Calculated properties

When incoming H atom adsorbed on Ru(0001) with 15.7 Si per nm² already on the surface (simulation cell of 1.59 nm² in the surface plane) is calculated with optB88-vdW//rev-vdW-DF2 (remark: the same calculation in rev-vdW-DF2 missed its lab check on clean surfaces; the search may have missed a lower arrangement of the layer), the formation energy (against H2(g)) is -0.35 eV.
When F-doped amorphous Ga-Zn-O (one F_O, Ga:Zn = 1:5) (parent site O, CN = 4: Ga 1.84 Å, Zn 1.96 Å, Zn 2.06 Å, Zn 2.15 Å, Fermi level: CBM, references: ½F₂, ½O₂) is calculated with HISS (remark: a learned potential made the glass; not checked against measurements; one site in one model; the ion has left its site, so it's more like an interstitial near a neutral vacancy), the formation energy (charge -1) is -0.19 eV.
When interstitial Cl in amorphous In-Ga-Zn oxide (In:Ga:Zn = 2:3:1) (at a site where it rests at charge -1 as a chloride ion, with Cl bonded to Zn at 2.30 Å, Zn at 2.41 Å, Ga at 2.58 Å, Fermi level at the conduction band minimum, against ½Cl2) is calculated with DD-PBE0 (remark: a learned potential made the glass; not checked against measurements; one site in one model), the formation energy (charge -1) is -0.19 eV.
When CH₂NH₂(ads) on the mixed Mo–Si termination of tetragonal MoSi₂(110) is calculated with rev-vdW-DF2 (remark: this method missed its lab check), the formation energy (against CH4(g), NH3(g) and H2(g)) is 0.41 eV.
When Ta(HF)N adsorbed on the N-terminated (101̄1) surface of ε-TaN is calculated with rev-vdW-DF2 (remark: this method missed its lab check; some starts fell apart, so it may be short-lived), the formation energy (against Ta(s), HF(g), NH3(g) and H2(g)) is -0.18 eV.
When chlorine incorporated in place of oxygen in an amorphous InGaZnO₄ network quenched at 3 kelvin per picosecond (site bonds in the undoped host: Ga–O 1.87 Å, Zn–O 2.06 Å, In–O 2.12 Å, EF = E_VBM + Eg, atomic references ½Cl₂ and ½O₂) is calculated with HISS (remark: a learned potential made the glass; not checked against measurements; one site in one model), the formation energy (charge +1) is 1.35 eV and the formation energy (charge -1) is 2.17 eV.
When O_i defect in amorphous In-Ga oxide, cation ratio In:Ga = 1:2 (site forming a peroxide in charge state 0, one O bonded to Ga (1.95 Å) and In (2.25 Å), the other to Ga (1.97 Å) and In (2.30 Å), Fermi level at the CBM, relative to ½O₂) is calculated with r²SCAN (remark: a learned potential made the glass; not checked against measurements, and a related check on crystals missed; one site in one model; includes a lasting rearrangement of the glass), the formation energy (charge -2) is -1.35 eV.
We ran optB88-vdW//rev-vdW-DF2 on cyclo[CCHCHCHCH] adsorbed on Si-terminated C49-TiSi2(021) (axes a < c < b) (remark: the same calculation in rev-vdW-DF2 missed its lab check) and found that its formation energy (against CH4(g) and H2(g)) is 5.53 eV.
When c-[CCHCHCHCH] adsorbed on RuAl(100) with Al termination is calculated with optB88-vdW//rev-vdW-DF2 (remark: the same calculation in rev-vdW-DF2 missed its lab check), the formation energy (against CH4(g) and H2(g)) is 5.23 eV.
When SiOH adsorbed on the (110) facet of Mo₅Si₃ with Si as the terminating layer is calculated with rev-vdW-DF2 (remark: this method missed its lab check), the formation energy (against H2O(g), SiH4(g) and H2(g)) is -1.38 eV.
When CH₃CH(CH₃)NCCH₃ on Al/Ni-terminated NiAl(110) is calculated with rev-vdW-DF2 (remark: this method missed its lab check), the formation energy (against CH4(g), NH3(g) and H2(g)) is 3.67 eV.
When CH2CH adsorbed on Si-terminated PtSi(011) (axes b < a < c) is calculated with r2SCAN+rVV10//rev-vdW-DF2 (remark: the same calculation in rev-vdW-DF2 missed its lab check), the formation energy (against CH4(g) and H2(g)) is 1.70 eV.
We ran HSE on the O-site Cl dopant in amorphous InGaZnO (In/Ga/Zn = 1/1/2) (O position with first-shell Zn at 1.97, 2.07 Å and In at 2.13, 2.29 Å in the undefected host, EF at the CB minimum, (1/2)Cl₂ and (1/2)O₂ as energy references) (remark: a learned potential made the glass; not checked against measurements; one site in one model; includes a lasting rearrangement of the glass) and found that its formation energy (charge -1) is 4.24 eV.
We ran rev-vdW-DF2 on the CH₃CH₂CH₂CH adsorbate on Mo(110) (remark: this method missed its lab check) and found that its formation energy (against CH4(g) and H2(g)) is 1.72 eV.
When one extra H2O molecule (intact or dissociated into two OH groups) in amorphous In-Ga-Zn-O (In:Ga:Zn = 10:1:1) (at a site beside a void where it rests at charge 0 as two hydroxyls, with O bonded to In at 2.24 Å, In at 2.24 Å, In at 2.25 Å, and O bonded to Zn at 1.95 Å, In at 2.15 Å, Fermi level at the conduction band minimum, against water vapour) is calculated with DD-PBE0 (remark: a learned potential made the glass; not checked against measurements, and a related check on crystals missed; without dispersion; one site in one model), the formation energy (charge 0) is -1.46 eV.
When a defect of charge +2 consisting of holes self-trapped as a peroxide in an amorphous oxide of indium, gallium and zinc in the atomic ratio 1:3:2 (within a few Å of an O site at EV, initially d(O–Zn) = 1.89, 1.98 Å and d(O–In) = 2.04 Å, EF = EC, vs. defect-free film) is calculated with HSE (remark: a learned potential made the glass; not checked against measurements, and a related check on crystals missed; one site in one model), the formation energy (charge +2) is 3.66 eV.